EAM (force field) gives FePt<sub>2</sub>Ni (Pmmm) a volume per atom of 13 A^3/atom. LDA gives a two-dimensional (2D) nanosheet of W<sub>3</sub>S<sub>5</sub>Se (Cm) (1 layer) (remark: doubtful) an electron affinity χ of 3.8 eV. WC predicts that a (001)-cut slab of NiGe (about 9 Å thick) has a computed band gap of 0.0 eV. r2SCAN gives a two-dimensional (2D) nanosheet of 1T-SnSSe (5 layers) (remark: doubtful) an ionisation energy of 6.7 eV. r2SCAN+D3(BJ) predicts that HfPt<sub>2</sub>Se<sub>3</sub>S<sub>2</sub>Te (Cm) has a heat of formation of -0.8 eV per atom. PBE predicts that a neutral N vacancy (site 1 of 6) in In5AlN6 (P3m1) (36-atom cell, from the pure elements) has a defect formation enthalpy ΔH<sub>f</sub> of 2.5 eV. r2SCAN predicts that TiPdSi<sub>2</sub>(010) (Pmc2<sub>1</sub>) (14.3 Å film) has a N(E) within ~0.2 eV of E<sub>F</sub> of 0.531 states/eV per atom. LDA gives the (110) surface of C (Fd-3m) (3.8 Å film, hydrogen-capped) an ionisation energy of 4.2 eV. PBE predicts that Ti<sub>2</sub>SiSn (Pmn2<sub>1</sub>) (remark: doubtful) has a N(E) within ~0.2 eV of E<sub>F</sub> of 0.402 states/eV per atom. SevenNet-0 (machine-learned potential) gives In<sub>3</sub>Al<sub>2</sub>As<sub>4</sub>P (Imm2) a B<sub>0</sub> of 54 GPa. PBEsol gives Ta3NbO10 (Pm) (remark: doubtful) a harmonic average of the effective mass of holes over crystal directions of 5.186 m₀. PBE gives a (001)-cut slab of TaC (about 9 Å thick, with Nb for the outermost Ta) a N(E) within ~0.2 eV of E<sub>F</sub> of 0.411 states/eV per atom. PBEsol predicts that antimony incorporated on the sulfur sublattice (Sb<sub>S</sub>) (next to 1 Mg and 3 Zn) in Mg<sub>2</sub>CdZnS<sub>4</sub> (R3m) (1 in 16) (remark: doubtful: the moment doesn't fit the electron count, so bands are partly filled on this k-mesh) has a computed largest gap near E<sub>F</sub> of 0.988 eV and a computed energy separation between the highest filled and lowest empty states of 0.000 eV. vdW-DF-cx gives a neutral boron vacancy (V<sub>B</sub>) (site 3 of 3) in GaB<sub>5</sub>As<sub>6</sub> (Pmm2) (24-atom cell) a computed energy separation between the highest filled and lowest empty states of 0.000 eV. HSE06 gives SrLi<sub>4</sub>CTe(11-20) (R3m) (8.5 Å film) (remark: doubtful: the cells may differ in a second way, such as a distortion that only some of them made, so their differences needn't come from the stated change) a computed band gap of 0.5 eV. LDA predicts that In<sub>2</sub>Ga<sub>2</sub>SSe<sub>3</sub> (Cm) has a harmonic average of the effective mass of holes over crystal directions of 0.145 m₀.